- stannite Cu2CdSiTe4 [I-42m, #121], silver substituting for copper, 1 of 8 replaced: mBEEF (remark: doubtful: it includes the strain energy of another functional's geometry) substitutional energy -0.01 eV